Calculated properties

clean (111) surface of copper in comparison with amorphous HfO2 bearing 6.7 OH per square nanometer, initial uptake of HfCl4 after the inhibitor 2,2,6,6-tetramethyl-3,5-heptanedione (enol) (100 Pa; a full layer wherever it stays), partial pressure of the precursor: 10 Pa / transition-state theory on rev-vdW-DF2//r2SCAN+rVV10 (no better than guessing on published processes) (remark: this method missed its lab check on sticking probabilities; first steps on ideal surfaces, not a film's selectivity; one patch of a glass that a learned potential made; the limits are for a further step that takes 1 s or no time; this approach missed its lab check on selectivity; uptake on Cu(111) may be too high) / log10 uptake-rate ratio, Cu(111) over HfO2, at 150 °C (lower bound): -0.7 / upper bound for the uptake rate on Cu(111) relative to that on HfO2, as log10, at 150 °C: 11.0
monoclinic HfO2(001) on amorphous SiO2, O atom (bonded to 3 Hf at 2.04 to 2.13 Å; 2.6 Å from the defect's centre; 4.5 Å into the monoclinic HfO2 from the interface) at interstitial H (charge -1; 4.5 Å into the monoclinic HfO2 from the interface) in a stack / r2SCAN ΔSCF on HSE06 geometries (remark: atoms' shifts narrowly missed their lab check; one small model of the interface) / O 1s core-level shift relative to the same atom in the defect-free structure: -0.24 eV
low-density amorphous InGaZnO4 (4.75 g/cm³), Zn atom (bonded to 4 O at 1.89 to 2.04 Å), quenched sample no. 4, free of defects / DFT (r2SCAN) (remark: such values missed their lab check; a learned potential made the glass) / C_Q (e²qQ/h) of ⁶⁷Zn: 23.1 MHz / asymmetry parameter η of the electric field gradient tensor: 0.14
Ti(OH)2 + O channel of gas-phase TiO(OH)2 dissociation / r2SCAN-D4//ωB97X-D3(BJ) (remark: not checked against measurements) / bond dissociation energy (BDE) at 0 K: 7.08 eV
gas-phase ion-pair formation e⁻ + CF3CHFCF3 → i-C3F7⁺ + H⁻ + e⁻, parent molecule: 1,1,1,2,3,3,3-heptafluoropropane / PBE0-D3(BJ)//ωB97X-D3(BJ) (remark: not checked against measurements) / thermodynamic threshold energy at 0 K: 13.59 eV
Ge (Fd-3m) with B on 3.12% of the Ge sites (1.4×10²¹ cm⁻³), periodic array of neutral dopants, at the undoped r2SCAN lattice, no spin-orbit coupling, conduction band edge taken at L / DFT (r2SCAN) (remark: the same calculation in HSE06 missed its lab check) / optical band gap widening: 0.855 eV / hole effective mass from the plasma frequency: 0.323 m_e / plasma energy E_p without background dielectric screening: 2.42 eV
CrOCl3⁺ → CrOCl2⁺ + Cl (gas phase) / ωB97M-V//ωB97X-D3(BJ) (remark: not checked against measurements; unsure, as CCSD(T) disagrees; the double hybrid and the other functionals disagree) / ΔE of dissociation at 0 K: 2.36 eV
polar o-phase ZrO2 with Ge on 6.25% of cation sites, the dopants occupying neighbouring cation planes one after another, perpendicular to the Pca2_1 c axis, unstressed, Zr30Ge2O64 simulation cell, polarization switching of 32 f.u. along the lowest unconstrained path identified / r2SCAN+rVV10 (remark: not checked against measurements) / activation barrier for ferroelectric switching: 2.3 meV per formula unit